Computed values

According to DFT-PBEsol, C_O in W(001)/o-Hf$_{0.5}$Zr$_{0.5}$O$_2$/W(001) (topmost electrode plane facing the oxide at interface 1, 2 Hf + 1 W ligands, N$_s$ = 7.5×10¹³ cm⁻²) (remark: one site in one model; the defect moves or rebonds away from this site) has a Bader effective charge of the C atom (negative = electrons gained) of -1.65 e.
According to r2SCAN+rVV10, the C$_{\mathrm{i}}$ defect in InP (remark: this charge state isn't settled) has a Bader charge of the C atom in charge state +2 of -1.54 e and a Bader charge of the C atom in charge state 0 of -1.56 e.
According to r2SCAN+rVV10, interstitial C in GeAsSe (Pnna) has a Bader charge of the C atom in charge state +1 of -1.23 e, a Bader charge of the C atom in charge state 0 of -1.24 e, a Bader charge of the C atom in charge state -1 of -1.24 e and a Bader charge of the C atom in charge state -2 of -1.24 e.
At the r2SCAN+rVV10 level, C on B's site in h-BN (P63/mmc) shows a Bader charge of the C atom in charge state +1 of 1.50 e, a Bader charge of the C atom in charge state 0 of 1.26 e and a Bader charge of the C atom in charge state -1 of 0.72 e.